Calculated properties

Ir2PtSrO6 [Cmmm] / r2SCAN meta-GGA / formation energy -1.30 eV/atom